Simulation summary

| crystal | space group | theory | result |
|---|---|---|---|
| CaPd$_{10}$P$_{3}$ | Fm-3m, #225 | r²SCAN | unscreened free-carrier plasma energy ħω_p 2.17 eV; lowest plasmon frequency 16.76 eV; negative of the ratio of the real to the imaginary part of the permittivity at 633 nm 0.33; percentage of solar radiation absorbed by an opaque slab 43 %; luminous transmittance T$_{lum}$ for a 10 nm thin film 32 %; mean ε2 over 800–2500 nm (interband only, no Drude term) 42 |
| Sr$_{3}$Au$_{4}$In$_{4}$ | Immm, #71 | r²SCAN | resistivity × MFP, worst axis 27.4 ×10⁻¹⁶ Ω m² |
| ordered Zr$_{2.5}$Ti$_{0.5}$In$_{2}$ | P4/mmm, #123 | r²SCAN | mean Bader basin volume V$_{Bader}$ of Zr 19.7 Å3; mean Bader basin volume V$_{Bader}$ of Ti 16.4 Å3; mean Bader basin volume V$_{Bader}$ of In 25.7 Å3 |
| Mg$_{6}$Si$_{2}$N | Fm-3m, #225 | r²SCAN | imaginary part of the interband dielectric function at 3 eV 21; imaginary part of the interband dielectric function at 5 eV 5.6 |